Computed values

Compound  Symmetry  Case  Method  Result
BPd3Sr  Imma  -  HISS  cell volume per atom 18.2 Å³/atom
Au3Mo4O12  Im-3  -  PBEsol  density of states N(E) averaged over approximately EF ± 0.4 eV 0.314 states/eV per atom
ordered In0.125Ga0.375Al0.5As  C2  -  HSE06  calculated direct band gap 1.675 eV; hole conductivity effective mass (directional harmonic mean) 0.201 m₀
C3Cr2Ta4  P3m1  -  HSE06  lowest optical phonon frequency at Γ (imaginary shown as negative) 55.10 cm⁻¹
O4Rb3Tc  I-42m  -  r2SCAN  conduction-band effective mass 1.65 m₀
Ba2FeO6Pt  Fm-3m  biaxial ε∥ = +1.6%, (110) plane  OFR2  density of states N(E) averaged over approximately EF ± 0.2 eV 0.458 states/eV per atom; electron spin polarization in an energy window around EF -40.77 %; largest atomic spin magnetic moment 3.762 μB
ordered Mg0.5Cd0.25Zn0.25Te  C2  -  PBEsol+D3  formation enthalpy -0.49 eV/atom
BaBiBrCa  R-3m  at the lattice parameters of BaCaSbBr  SevenNet-0 (machine-learned potential)  shear modulus (VRH average) 8.07 GPa; VRH Young's modulus 22.34 GPa; elastic stiffness c11 37.44 GPa; elastic stiffness c12 27.81 GPa; elastic stiffness c13 28.97 GPa; elastic stiffness c33 46.06 GPa